DFT results

At the HSE06 level, Rb$_2$HgNiF$_6$ [Fm-3m, #225] shows a calculated bandgap energy of 3.5 eV.
According to r2SCAN+rVV10, Cs$_2$Pa$_2$NpSe$_6$ [C2/m, #12] has a calculated bandgap energy of 0.0 eV.
At the HSE06 level, Cu2NiO2 [C2/c] shows a calculated bandgap energy of 1.9 eV.
According to HSE06, K$_3$NaZn$_2$Sn$_2$ [Pm, #6] has a calculated bandgap energy of 0.5 eV.
At the r2SCAN level, Mg$_2$MnNbN$_4$ [P2/m, #10] shows a calculated bandgap energy of 0.0 eV.
According to r2SCAN, Mo$_{12}$AlGe$_3$ [Pmmm, #47] has a calculated bandgap energy of 0.0 eV.
At the HSE06 level, RbTl$_2$VCl$_6$ [R-3, #148] shows a calculated bandgap energy of 2.8 eV.
According to r2SCAN, MgTa$_2$Co$_2$ [P4/mbm, #127] has a calculated bandgap energy of 0.0 eV.
According to HSE06, Cs2Ga3(As3O10)(AsO4)2 [C2/c] has a calculated bandgap energy of 4.8 eV.
At the HSE06 level, C$_{12}$H$_{15}$ClN$_2$OS [P-1, #2] shows a calculated bandgap energy of 4.4 eV.
According to HSE06, MnSc2VO6 [P1] has a calculated bandgap energy of 2.5 eV.
At the GW (G₀W₀@r2SCAN) level, triclinic WCoSr2O6 [P-1, no. 2] shows a calculated bandgap energy of 2.0 eV.
At the r2SCAN+rVV10 level, CsMnSbS3 [Cmcm] shows a calculated bandgap energy of 0.5 eV.
According to r2SCAN, CaYGa4 [P6/mmm] has a calculated bandgap energy of 0.0 eV.
According to HSE06, KRu$_2$(P$_2$O$_7$)$_2$ [P-1, #2] has a calculated bandgap energy of 0.5 eV.
At the HSE06 level, K$_2$CeSb$_2$S$_6$ [C2/m, #12] shows a calculated bandgap energy of 1.5 eV.
At the r2SCAN+rVV10 level, Pd$_5$IrTe$_{12}$ [C2/m, #12] shows a calculated bandgap energy of 0.0 eV.
According to HSE06, NiV$_4$S$_8$ [P-1, #2] has a calculated bandgap energy of 0.7 eV.
According to HSE06, Rb$_2$PbCdBr$_6$ [Fm-3m, #225] has a calculated bandgap energy of 2.6 eV.
At the HSE06 level, KHg2F8 [P-1] shows a calculated bandgap energy of 0.0 eV.
At the HSE06 level, mooihoekite (Cu$_9$Fe$_9$S$_{16}$) shows a calculated bandgap energy of 0.1 eV.
At the HSE06 level, Ta$_2$VSe$_4$S$_2$ [R3m, #160] shows a calculated bandgap energy of 0.0 eV.
At the HSE06 level, Cs$_4$PdAs$_2$S$_8$ [P-1, #2] shows a calculated bandgap energy of 3.0 eV.
According to HSE06, C$_6$H$_4$Br$_2$S$_3$ [P2$_1$/c, #14] has a calculated bandgap energy of 3.8 eV.